## YLuNb<sub>2</sub>O<sub>8</sub> (C2, #5)
PBEsol results
cell volume per atom: 12 Å^3/atom

## VP (P63/mmc), started as wurtzite
PBEsol results
remark: doubtful: two programs disagree under PBEsol
phonon-limited resistivity along the c axis at 300 K: 17.03 μΩ cm
λ<sub>e</sub>-ph: 0.492

## TaNbMo<sub>4</sub> (P-3m1, #164)
HSE06 results
wavenumber of the lowest-lying optical phonon at the Brillouin zone centre (negative if imaginary): 165.5 cm^-1

## Pt<sub>4</sub>S<sub>7</sub>Te (R3m, #160)
PBEsol results
remark: doubtful
orientationally averaged effective hole mass (harmonic average): 1.234 m_e